Simulation summary

Within transition-state theory on r2SCAN+rVV10, MoO2Cl2 adsorbed on a full inhibitor layer of butyl(dimethylamino)dimethylsilane (bound by SiMe2(nBu)(NMe2) + H* → SiC6H15* + C2H7N; 2.1 per nm²) on amorphous SiO$_2$ with 4.1 OH/nm² (simulation cell cross-section 1.45 nm²) (remark: not checked against measurements; one patch of a glass that a learned potential made; the slab has a lower form; with estimated vibrations) is found to have a log10 of the first-order rate constant for molecular desorption in s⁻¹ at 250 °C of 12.6.
Within transition-state theory on optB88-vdW//r2SCAN+rVV10, (cyclopentadienyl)tris(dimethylamido)hafnium adsorbed on a full inhibitor layer of ethanol (bound by EtOH → C2H5O* + ½ H2; 5.7 per nm²) on clean Ru(0001) (simulation cell cross-section 1.57 nm²) (remark: not checked against measurements; with estimated vibrations) is found to have a log10 of the first-order rate constant for molecular desorption in s⁻¹ at 150 °C of 10.7 and a log10 of the first-order rate constant for molecular desorption in s⁻¹ at 250 °C of 12.3.